## NiCuAl (I4mm), (110) surface, 12.3 Å film
GGA-PBE results
remark: doubtful: it includes the strain energy of another functional's geometry
surface energy σ: 1.3 J m-2

## LuNi2B2C (100) (I4/mmm), 5.2 Å film
r2SCAN meta-GGA results
remark: doubtful: it includes the strain energy of another functional's geometry
surface energy σ: 2.5 J m-2